Simulation summary

| compound | symmetry | theory | result |
|---|---|---|---|
| Pd₂Pt₃Zn₃ | Immm | r2SCAN | avg. Bader charge (Pd) -0.14 e; avg. Bader charge (Pt) -0.56 e; avg. Bader charge (Zn) 0.66 e |
| CaZnSbF | P4/nmm | r2SCAN | avg. Bader charge (Ca) 1.60 e; avg. Bader charge (Zn) 0.35 e; avg. Bader charge (Sb) -1.07 e; avg. Bader charge (F) -0.89 e |